{"compound": "theta-Al2O3", "space_group": "C2/m", "system": "N_O-Mg_Al pair, charge +1, spin 1/2, on the O site with 3 Al at a mean 1.83 Å and the Al site with 6 O at a mean 1.93 Å, about C1 symmetry, nucleus: O with 3 Al at 1.76 to 1.88 Å, 2.56 Å from the atom with the most spin", "method": "HSE06", "p contribution to the site's PAW-sphere spin magnetisation [electrons]": 0.021}
{"compound": "monoclinic Ga2O3", "system": "Li_Ga-Be_Ga pair, charge -2, spin 1/2, on the Ga site with 4 O at a mean 1.84 Å and the Ga site with 6 O at a mean 2.00 Å, about C1 symmetry, nucleus: Ga with 4 O at 1.82 to 1.88 Å, 1.88 Å from the atom with the most spin", "method": "DD-PBE0 on HSE06 geometries", "⁶⁹Ga quadrupole coupling constant [MHz]": 25.5, "Voronoi atomic spin population ρ [electrons]": -0.007}